DFT results

When the etch step (*O)3Si(OH) + HF(g) → (*O)2SiF(OH) + *OH (HF breaking the Si-O back bond) on amorphous SiO2 surface bearing 1.4 free OH groups per square nanometer (at the Si that starts bonded to O at 1.62, O at 1.63, O at 1.65 and O at 1.66 Å, whose 1.66 Å bond breaks, 1.45 nm² cell) is calculated with RPBE//r2SCAN+rVV10 (remark: not checked against measurements; one patch of a glass that a learned potential made; one site of one small amorphous model; the surface is metastable, as it has a lower form), the adsorption energy before reaction (negative if bound) is -0.16 eV.
When the etch step Br2(g) → Br (on a further Ge and a further Ge) + Br (on the site's own Ge), with the surface's Ge-Ge parted, and Ge-F formed (the first reaction of Br2 near the Ge-Ge back bond of (*Ge)2GeF2; once the site has reacted with 1 F2) on Ge(100)-2×1 with the dangling bond of every dimer atom saturated by one F (1.28 nm² cell) is calculated with rev-vdW-DF2//r2SCAN+rVV10 (remark: not checked against measurements), the adsorption energy before reaction (negative if bound) is -0.25 eV and the reaction energy (from the separated reactants to the product) is -1.40 eV.
We ran HSE06-D3(BJ)//r2SCAN+rVV10 on the reaction N-H* + VOCl3 → N-VOCl2* + HCl (first ligand exchange) on β-Si3N4(0001) bearing 6.0 NH2 groups and 6.0 NH groups per nm² (1.50 nm² cell) (remark: not checked against measurements) and found that its adsorption energy before reaction (negative if bound) is -1.17 eV, its reaction energy (from the separated reactants to the separated products) is -0.58 eV, its reaction energy (from the separated reactants to the adsorbed products, before desorption) is -1.09 eV and its desorption energy of the gaseous product is 0.51 eV.